Computed values

orthorhombic CaNb$_2$O$_4$ (Pbcm, No. 57), interstitial H by DD-RSH-CAM => (+/−) transition level above the valence band 0.74 eV, (+/−) transition level below the conduction band 1.51 eV
α-NaFeO2-type SrHfN2 (R-3m), interstitial Hf by hybrid DFT (HSE06) (remark: further charges may be stable) => (4+/3+) transition level above the valence band 1.17 eV, (4+/3+) transition level below the conduction band 0.02 eV, (3+/2+) triple donor level above the valence band 1.19 eV, (3+/2+) triple donor level below the conduction band 0.00 eV, (2+/+) double donor level above the valence band 1.19 eV, (2+/+) double donor level below the conduction band 0.00 eV
cubic CaIn$_2$O$_4$ (Fd$\bar{3}$m, No. 227), interstitial O by r²SCAN with HSE06 band edges => (−/2−) double acceptor level above the valence band 2.94 eV, (−/2−) double acceptor level below the conduction band 0.62 eV
wolframite-type MgMoO$_4$, O monovacancy, 4g site at (0.28, 0.39, 0.06) by hybrid DFT (HSE06) (remark: further charges may be stable) => (2+/+) double donor level above the valence band 2.79 eV, (2+/+) double donor level below the conduction band 1.16 eV, (+/0) donor level above the valence band 3.72 eV, (+/0) donor level below the conduction band 0.22 eV